Calculated properties

Calculations on Co₄Si₃Zn (R3, #146) (ε_biax = -1.6% in the (0001) plane) with r2SCAN meta-GGA yield an electronic density of states near the Fermi level (within about 0.2 eV) of 0.233 states/eV per atom, a spin polarisation in the vicinity of the Fermi level of -22.87 %, a largest atomic spin magnetic moment of 0.667 μB and a direction-averaged in-plane stress σ_ip (positive for tension) of -7.274 GPa.

With DFT-LDA, we obtain for Ir₂Ti₂Zn (P4/mbm, #127) (cell parameters taken from Hf₂Ir₂Zn) an electronic density of states near the Fermi level (within about 0.2 eV) of 0.819 states/eV per atom.

With HSEsol, we obtain for Ru₂Y₃Zn₄ (C2/m, #12) an electronic density of states near the Fermi level (within about 0.2 eV) of 0.413 states/eV per atom.

Calculations on CoFe₃Mn₂ (C2/m, #12) (ε_biax = -0.8% in the (001) plane) with HSE06 hybrid DFT (remark: doubtful: the run may have ended in a false, metastable or unconverged electronic or spin state) yield an electronic density of states near the Fermi level (within about 0.2 eV) of 0.435 states/eV per atom, a spin polarisation in the vicinity of the Fermi level of -23.23 % and a largest atomic spin magnetic moment of 2.850 μB.

Calculations on Hf4N (Cmce) (at 10 GPa) with AM05 yield an electronic density of states near the Fermi level (within about 0.2 eV) of 0.592 states/eV per atom.

Calculations on Hg2ZnSb2 (P3m1) with WC yield an electronic density of states near the Fermi level (within about 0.2 eV) of 0.419 states/eV per atom.

Calculations on W3CAs (Cmcm) with N12 yield an electronic density of states near the Fermi level (within about 0.2 eV) of 0.626 states/eV per atom.

With r2SCAN meta-GGA, we obtain for Hf2NbMo3 (R-3m) an electronic density of states near the Fermi level (within about 0.2 eV) of 0.559 states/eV per atom, a G_Hill of 68.19 GPa, a Young's modulus (Voigt–Reuss–Hill average) of 182.8 GPa, a second-order elastic constant C11 of 292.5 GPa, a second-order elastic constant C12 of 152.6 GPa and a second-order elastic constant C13 of 135.1 GPa.

Calculations on B₄InP₃Sb₂ (R3m, #160) with r²SCAN+rVV10 yield an electronic density of states near the Fermi level (within about 0.2 eV) of 0.061 states/eV per atom.

With DFT-LDA, we obtain for NbMo (Pm-3m) an electronic density of states near the Fermi level (within about 0.2 eV) of 0.555 states/eV per atom, an average Fermi velocity of 8.886 10⁵ m/s and an energy difference ΔE with respect to the Imm2 phase of -26.92 meV atom⁻¹.

With optB88-vdW, we obtain for O₂SbTi₃ (P3̄m1, #164) (under 9 GPa) an electronic density of states near the Fermi level (within about 0.2 eV) of 0.807 states/eV per atom.

With DFT (PBEsol), we obtain for Ti4CoCu3 (I4mm) (+0.8% biaxial strain in the (001) plane) an electronic density of states near the Fermi level (within about 0.2 eV) of 0.876 states/eV per atom, an energy difference ΔE with respect to the unstrained lattice of 0.891 meV atom⁻¹ and a direction-averaged in-plane stress σ_ip (positive for tension) of 1.252 GPa.

Calculations on HfMnSb (P4/nmm, #129) (cell parameters taken from TiMnSb) with WC yield an electronic density of states near the Fermi level (within about 0.2 eV) of 0.610 states/eV per atom.

Calculations on Er₂STe (R3̄m, #166) with DFT (PBEsol) (remark: doubtful) yield an electronic density of states near the Fermi level (within about 0.2 eV) of 3.469 states/eV per atom.

With rMS-RPBEl, we obtain for Ge₂Ru₆Si (P6̄2m, #189) an electronic density of states near the Fermi level (within about 0.2 eV) of 1.210 states/eV per atom.

With HISS, we obtain for Zn2GaIn (Pmma) (on the lattice of Zn2GaAl) an electronic density of states near the Fermi level (within about 0.2 eV) of 0.251 states/eV per atom.

With HSE06 hybrid DFT, we obtain for Cu3Au-type Ni₃Sn an electronic density of states near the Fermi level (within about 0.2 eV) of 0.359 states/eV per atom and an average Fermi velocity of 3.501 10⁵ m/s.

With vdW-DF-cx, we obtain for PSc₅Se₄ (I4/m, #87) (+0.8% strain applied along the [100] axis) an electronic density of states near the Fermi level (within about 0.2 eV) of 0.500 states/eV per atom.

Calculations on GeSn₃W₂ (Cm, #8) with revTPSS yield an electronic density of states near the Fermi level (within about 0.2 eV) of 0.277 states/eV per atom.

Calculations on UGeSe (I4/mmm) with mBEEF yield an electronic density of states near the Fermi level (within about 0.2 eV) of 1.598 states/eV per atom, a spin polarisation in the vicinity of the Fermi level of 87.11 % and a largest atomic spin magnetic moment of 2.125 μB. Measurements on it find an ordered moment of 0.3 μB (UGeTe type, for U).

With HSE06 hybrid DFT, we obtain for TaPt6Sn (P4/mmm) (-1.5% biaxial strain in the (001) plane) an electronic density of states near the Fermi level (within about 0.2 eV) of 0.384 states/eV per atom.

With LDA+U, we obtain for a 2D slab of O₆SW an electronic density of states near the Fermi level (within about 0.2 eV) of 0.213 states/eV per atom.

Calculations on CrNi₃ (Pmmm, #47) (ε_biax = +0.5% in the (001) plane) with r2SCAN meta-GGA yield an electronic density of states near the Fermi level (within about 0.2 eV) of 1.069 states/eV per atom, an average Fermi velocity of 2.421 10⁵ m/s, a spin polarisation in the vicinity of the Fermi level of 41.14 %, a largest atomic spin magnetic moment of 2.517 μB, an energy difference ΔE with respect to the unstrained lattice of 1.428 meV atom⁻¹ and a direction-averaged in-plane stress σ_ip (positive for tension) of 2.605 GPa.

Calculations on Ir₈Ru (I4/mmm, #139) with r2SCAN meta-GGA yield an electronic density of states near the Fermi level (within about 0.2 eV) of 0.809 states/eV per atom.

Calculations on TiFeCo4 (F-43m) with r2SCAN meta-GGA (remark: doubtful) yield an electronic density of states near the Fermi level (within about 0.2 eV) of 0.889 states/eV per atom, a spin polarisation in the vicinity of the Fermi level of -49.23 % and a largest atomic spin magnetic moment of 3.077 μB.

With mBEEF, we obtain for Ta2W5 (C2/m) an electronic density of states near the Fermi level (within about 0.2 eV) of 0.392 states/eV per atom.

With HSE06 hybrid DFT, we obtain for HfRh₆Ti (P4/mmm, #123) (ε_biax = +2.4% in the (001) plane) an electronic density of states near the Fermi level (within about 0.2 eV) of 0.664 states/eV per atom, an energy difference ΔE with respect to the unstrained lattice of 18.29 meV atom⁻¹ and a direction-averaged in-plane stress σ_ip (positive for tension) of 8.015 GPa.

With mBEEF, we obtain for Pb2Ge3C (P3m1) an electronic density of states near the Fermi level (within about 0.2 eV) of 0.188 states/eV per atom.

Calculations on ScNi2 (Fd-3m) with r²SCAN+rVV10 yield an electronic density of states near the Fermi level (within about 0.2 eV) of 0.682 states/eV per atom.

With r2SCAN meta-GGA, we obtain for Cu₄KS₃ (P4/mmm, #123) (ε_biax = +1% in the (001) plane) an electronic density of states near the Fermi level (within about 0.2 eV) of 0.500 states/eV per atom.

Calculations on Fe₂SbZr (P6₃/mmc, #194) with HSE12 (remark: not the ground state) yield an electronic density of states near the Fermi level (within about 0.2 eV) of 0.303 states/eV per atom, a spin polarisation in the vicinity of the Fermi level of -61.02 % and a largest atomic spin magnetic moment of 3.096 μB.

With HSE06 hybrid DFT, we obtain for Ag₇Ga (Pmmm, #47) an electronic density of states near the Fermi level (within about 0.2 eV) of 0.234 states/eV per atom.